Simulation summary

| Compound | Space group | Method | Result |
|---|---|---|---|
| Zn<sub>2</sub>PbAs<sub>2</sub> | No. 164 | r2SCAN | mean Bader atomic volume of zinc 15.4 Å^3; mean Bader atomic volume of lead 25.4 Å^3; mean Bader atomic volume of arsenic 27.2 Å^3 |
| LaNdCu2O2Te2 | P4mm, No. 99 | r2SCAN | mean Bader atomic volume of lanthanum 19.9 Å^3; mean Bader atomic volume of neodymium 18.3 Å^3; mean Bader atomic volume of copper 14.7 Å^3; mean Bader atomic volume of oxygen 13.5 Å^3; mean Bader atomic volume of tellurium 33.3 Å^3 |
| FeRh<sub>2</sub>Se<sub>4</sub> | No. 12 | r2SCAN | mean Bader atomic volume of iron 11.3 Å^3; mean Bader atomic volume of rhodium 15.5 Å^3; mean Bader atomic volume of selenium 22.9 Å^3 |
| C<sub>10</sub>H<sub>4</sub>ClMnO<sub>4</sub>S | No. 2 | r²SCAN+rVV10 | mean Bader atomic volume of manganese 8.3 Å^3; mean Bader atomic volume of hydrogen 6.1 Å^3; mean Bader atomic volume of carbon 10.1 Å^3; mean Bader atomic volume of oxygen 19.5 Å^3; mean Bader atomic volume of sulfur 23.2 Å^3; mean Bader atomic volume of chlorine 31.4 Å^3 |
| CaLaIn | P63/mmc | r2SCAN | mean Bader atomic volume of calcium 17.6 Å^3; mean Bader atomic volume of lanthanum 29.1 Å^3; mean Bader atomic volume of indium 50.0 Å^3 |
| C<sub>14</sub>H<sub>9</sub>Cu<sub>2</sub>N<sub>5</sub>S<sub>2</sub> | No. 4 | r²SCAN+rVV10 | mean Bader atomic volume of copper 13.9 Å^3; mean Bader atomic volume of carbon 10.0 Å^3; mean Bader atomic volume of nitrogen 15.2 Å^3; mean Bader atomic volume of hydrogen 5.5 Å^3; mean Bader atomic volume of sulfur 24.9 Å^3 |
| BaIr<sub>2</sub>AsP | No. 107 | r2SCAN | mean Bader atomic volume of barium 25.9 Å^3; mean Bader atomic volume of iridium 19.4 Å^3; mean Bader atomic volume of arsenic 21.1 Å^3; mean Bader atomic volume of phosphorus 18.0 Å^3 |
| Au5InTe | P4/mmm | r2SCAN | mean Bader atomic volume of gold 20.6 Å^3; mean Bader atomic volume of indium 15.0 Å^3; mean Bader atomic volume of tellurium 26.6 Å^3 |
| LuOs<sub>2</sub>Al<sub>10</sub> | No. 63 | r2SCAN | mean Bader atomic volume of lutetium 15.4 Å^3; mean Bader atomic volume of osmium 42.8 Å^3; mean Bader atomic volume of aluminum 10.7 Å^3 |
| Ag<sub>2</sub>SbBS<sub>4</sub> | No. 31 | r2SCAN | mean Bader atomic volume of silver 20.6 Å^3; mean Bader atomic volume of antimony 23.7 Å^3; mean Bader atomic volume of boron 3.9 Å^3; mean Bader atomic volume of sulfur 23.8 Å^3 |
| Co<sub>4</sub>PdIn<sub>5</sub> | No. 123 | r2SCAN | mean Bader atomic volume of palladium 18.1 Å^3; mean Bader atomic volume of cobalt 14.1 Å^3; mean Bader atomic volume of indium 16.6 Å^3 |
| Fr<sub>2</sub>NaEuBr<sub>6</sub> | No. 225 | r²SCAN+rVV10 | mean Bader atomic volume of francium 45.3 Å^3; mean Bader atomic volume of sodium 8.9 Å^3; mean Bader atomic volume of europium 17.6 Å^3; mean Bader atomic volume of bromine 41.3 Å^3 |